Computed values

crystal  space group  case  method  remark  result
SrAg₂GeSeS₃  P1  -  r2SCAN  signs depend on the cell's orientation  piezoelectric modulus e11 -0.06 C/m2; piezoelectric modulus e12 0.19 C/m2; piezoelectric modulus e13 0.10 C/m2; piezoelectric modulus e14 0.07 C/m2; piezoelectric modulus e15 0.01 C/m2; piezoelectric modulus e16 -0.04 C/m2
InAsO4  I41/amd  at 600 K  r2SCAN  -  cubic-to-harmonic force ratio in percent at classical thermal displacements 20; percentage contribution of four-phonon processes to the scattering of heat-carrying phonons 15; off-diagonal contribution to lattice thermal conductivity in percent 19
TlC₄O₂F₂  P1̄  conduction electrons  r²SCAN with spin–orbit coupling  -  thermopower at 300 K for a doping level of 1e+18 cm⁻³ -521 uV/K; thermopower at 300 K for a doping level of 1e+19 cm⁻³ -324 uV/K; thermopower at 300 K for a doping level of 1e+20 cm⁻³ -144 uV/K; thermopower at 300 K for a doping level of 1e+21 cm⁻³ -28 uV/K
FeTi₄S₈  C2/m  -  r2SCAN  -  percent expansion of the a axis for 1% volume expansion 0.50; percent change in lattice parameter b per 1% change in volume 0.25; percentage change in lattice constant c for a volume change of 1% 0.37